First-principles data

crystal & symmetry & case & theory & remark & result \\
\hline
cubic ZnS & - & chlorine at the sulfur position complexed with silver at the zinc position ($\mathrm{Cl_{S}}$–$\mathrm{Ag_{Zn}}$), charge-state-specific ground-state geometry & r²SCAN & not checked against measurements & relaxation volume (charge 0) 12.3 Å³; slope of the formation energy with tensile biaxial strain in the (001) plane (charge 0) -49 meV/%; slope of the formation energy with tensile strain under uniaxial stress along [110] (charge 0, minimum over orientations) -30 meV/%; slope of the formation energy with tensile strain under uniaxial stress along [110] (charge 0, maximum over orientations) -20 meV/% \\
wurtzite AlN & P63mc & B on Al's site next to Zr on Al's site, in its lowest form at each charge & r²SCAN & not checked against measurements & relaxation volume (charge 0) -0.7 Å³; slope of the formation energy with tensile biaxial strain in the (001) plane (charge 0) -68 meV/%; slope of the formation energy with tensile strain under uniaxial stress along [100] (charge 0, minimum over orientations) -56 meV/%; slope of the formation energy with tensile strain under uniaxial stress along [100] (charge 0, maximum over orientations) -8 meV/% \\
rock salt MgO & - & sodium at the magnesium position complexed with nitrogen at the oxygen position ($\mathrm{Na_{Mg}}$–$\mathrm{N_{O}}$), charge-state-specific ground-state geometry & DD-r2SCAN & not checked against measurements & relaxation volume (charge -1, Fermi level at the valence band top) 8.3 Å³; relaxation volume (charge -1, Fermi level at the conduction band bottom) -2.0 Å³ \\
alpha-quartz SiO$_2$ & P3$_2$21 & magnesium at the silicon position complexed with fluorine at the oxygen position ($\mathrm{Mg_{Si}}$–$\mathrm{F_{O}}$), charge-state-specific ground-state geometry & HSEsol & not checked against measurements & relaxation volume (charge -1, Fermi level at the valence band top) 18.8 Å³; relaxation volume (charge -1, Fermi level at the conduction band bottom) 2.1 Å³; slope of the formation energy with tensile biaxial strain in the (001) plane (charge -1, Fermi level at the valence band top) -84 meV/%; slope of the formation energy with tensile strain under uniaxial stress along [100] (charge -1, Fermi level at the valence band top, minimum over orientations) -58 meV/%; slope of the formation energy with tensile strain under uniaxial stress along [100] (charge -1, Fermi level at the valence band top, maximum over orientations) -1 meV/% \\
CuAu-I ordered InGaAs$_2$ & - & sulfur at the arsenic position ($\mathrm{S_{As}}$), ordered alloy, lowest-energy configuration for each charge state & DD-r2SCAN & not checked against measurements & relaxation volume (charge +1, Fermi level at the valence band top) -1.6 Å³; relaxation volume (charge +1, Fermi level at the conduction band bottom) 14.3 Å³; slope of the formation energy with tensile biaxial strain in the (001) plane (charge +1, Fermi level at the valence band top) -29 meV/%; slope of the formation energy with tensile strain under uniaxial stress along [100] of the tetragonal cell (charge +1, Fermi level at the valence band top, minimum over orientations) -20 meV/%; slope of the formation energy with tensile strain under uniaxial stress along [100] of the tetragonal cell (charge +1, Fermi level at the valence band top, maximum over orientations) -9 meV/% \\
Pt & Fm-3m & gold-vacancy complex ($\mathrm{V_{Pt}}$–$\mathrm{Au_{Pt}}$), minimum-energy geometry along the jump path & RPBE & a rival form or path lies close; the same calculation in PBEsol missed its lab check & relaxation volume -4.5 Å³ \\
monoclinic HfO2 & P21/c & Ca on Hf's site next to Ti on Hf's site, in its lowest form at each charge & HSE & not checked against measurements & relaxation volume (charge -2, Fermi level at the valence band top) 5.3 Å³; relaxation volume (charge -2, Fermi level at the conduction band bottom) 5.2 Å³; slope of the formation energy with tensile biaxial strain in the (001) plane (charge -2, Fermi level at the valence band top) -94 meV/%; slope of the formation energy with tensile strain under uniaxial stress along [100] (charge -2, Fermi level at the valence band top) -104 meV/% \\
quartz-type GeO$_2$ & - & chromium interstitial defect ($\mathrm{Cr_{i}}$), minimum-energy geometry along the jump path & GGA-PBEsol & a rival form or path lies close; not checked against measurements & relaxation volume (charge +3, Fermi level at the valence band top) -2.9 Å³; relaxation volume (charge +3, Fermi level at the conduction band bottom) 12.1 Å³ \\
TiC & Fm-3m & P trapped at a vacancy of C, P next to 6 Ti & r²SCAN & rough, from a coarse k-mesh & relaxation volume 9.2 Å³ \\
beta-Si$_3$N$_4$ & - & nitrogen vacancy complexed with hafnium at the silicon position ($\mathrm{V_{N}}$–$\mathrm{Hf_{Si}}$), charge-state-specific ground-state geometry & r²SCAN & not checked against measurements & relaxation volume (charge +1, Fermi level at the valence band top) 5.3 Å³; relaxation volume (charge +1, Fermi level at the conduction band bottom) 7.6 Å³; slope of the formation energy with tensile biaxial strain in the (001) plane (charge +1, Fermi level at the valence band top) -123 meV/%; slope of the formation energy with tensile strain under uniaxial stress along [100] (charge +1, Fermi level at the valence band top, minimum over orientations) -108 meV/%; slope of the formation energy with tensile strain under uniaxial stress along [100] (charge +1, Fermi level at the valence band top, maximum over orientations) 33 meV/% \\
anatase TiO2 & I41/amd & N on O's site next to Y on Ti's site, in its lowest form at each charge & r²SCAN & the pair may not be bound; not checked against measurements & relaxation volume (charge -2, Fermi level at the valence band top) 18.4 Å³; relaxation volume (charge -2, Fermi level at the conduction band bottom) 19.5 Å³; slope of the formation energy with tensile biaxial strain in the (001) plane (charge -2, Fermi level at the valence band top) -257 meV/%; slope of the formation energy with tensile strain under uniaxial stress along [100] (charge -2, Fermi level at the valence band top, minimum over orientations) -122 meV/%; slope of the formation energy with tensile strain under uniaxial stress along [100] (charge -2, Fermi level at the valence band top, maximum over orientations) -86 meV/% \\
Ge-I & - & nitrogen at a substitutional site complexed with carbon at a substitutional site ($\mathrm{N_{Ge}}$–$\mathrm{C_{Ge}}$), charge-state-specific ground-state geometry & r²SCAN & - & relaxation volume (charge -1, Fermi level at the valence band top) -35.9 Å³; relaxation volume (charge -1, Fermi level at the conduction band bottom) -43.4 Å³; slope of the formation energy with tensile biaxial strain in the (001) plane (charge -1, Fermi level at the valence band top) 210 meV/%; slope of the formation energy with tensile strain under uniaxial stress along [110] (charge -1, Fermi level at the valence band top, minimum over orientations) 20 meV/%; slope of the formation energy with tensile strain under uniaxial stress along [110] (charge -1, Fermi level at the valence band top, maximum over orientations) 186 meV/% \\
4H-SiC & - & carbon self-interstitial complexed with sulfur at the carbon position ($\mathrm{C_{i}}$–$\mathrm{S_{C}}$), charge-state-specific ground-state geometry & HSE & not checked against measurements & relaxation volume (charge +1, Fermi level at the valence band top) 20.8 Å³; relaxation volume (charge +1, Fermi level at the conduction band bottom) 21.2 Å³; slope of the formation energy with tensile biaxial strain in the (001) plane (charge +1, Fermi level at the valence band top) -741 meV/%; slope of the formation energy with tensile strain under uniaxial stress along [100] (charge +1, Fermi level at the valence band top, minimum over orientations) -395 meV/%; slope of the formation energy with tensile strain under uniaxial stress along [100] (charge +1, Fermi level at the valence band top, maximum over orientations) -134 meV/% \\
HfZrO$_4$ & Pc & strontium at the hafnium position complexed with scandium at the hafnium position ($\mathrm{Sr_{Hf}}$–$\mathrm{Sc_{Hf}}$), ordered alloy, lowest-energy configuration for each charge state & r²SCAN & not checked against measurements & relaxation volume (charge -1, Fermi level at the valence band top) 14.1 Å³; relaxation volume (charge -1, Fermi level at the conduction band bottom) 12.0 Å³; slope of the formation energy with tensile biaxial strain in the (001) plane (charge -1, Fermi level at the valence band top) -178 meV/%; slope of the formation energy with tensile strain under uniaxial stress along [100] (charge -1, Fermi level at the valence band top) -68 meV/% \\
alpha-BeO & - & boron interstitial defect ($\mathrm{B_{i}}$), minimum-energy geometry along the jump path & HSE & depends on the cell's size; not checked against measurements & relaxation volume (charge +3, Fermi level at the valence band top) 5.9 Å³; relaxation volume (charge +3, Fermi level at the conduction band bottom) 29.9 Å³ \\
CaF$_2$ & Fm-3m & aluminum interstitial defect ($\mathrm{Al_{i}}$), minimum-energy geometry along the jump path & HSE & a rival form or path lies close; not checked against measurements & relaxation volume (charge +1, Fermi level at the valence band top) 25.1 Å³; relaxation volume (charge +1, Fermi level at the conduction band bottom) 37.3 Å³ \\